Computed values

With SCAN, we obtain for Ti₃WGe₈ [Amm2, No. 38] a D(E) averaged from about 0.4 eV below to about 0.4 eV above E_F of 0.529 states/eV per atom.
With GGA-PBE, we obtain for In3Al2BN6 [P31m] (+1% uniaxial strain along [0001]) a lowest ω_opt(Γ) (< 0 if imaginary) of 135.1 1/cm.